Q: What does r2SCAN+D3(BJ) give for monoclinic NbTi3Si2Ge2 [Pm, no. 6]?
A: The D(E) averaged from about 0.2 eV below to about 0.2 eV above EF is 0.510 states/eV per atom.

Task: estimate the DFT-PBEsol result for orthorhombic Tl2PdCl3Br [Amm2, no. 38] (uniaxial [001] strain of +0.8%).
Answer: static relative permittivity 13.1